Calculated properties

InGaZnO4 in a low-density amorphous state at 5.53 g/cm³, O atom (bonded to 2 In, 1 Ga and 1 Zn; 2.36 Å from the defect) at an O vacancy (charge 0; the missing O was bonded to 2 In and 1 Ga; nearest metals In at 1.9 Å, In at 2.0 Å, Ga at 2.9 Å, Zn at 3.9 Å and Zn at 4.0 Å) / LAK on r2SCAN geometries (remark: such values missed their lab check; a learned potential made the glass; the sign means little, as η is near 1) / quadrupole coupling C_Q of ¹⁷O -2.54 MHz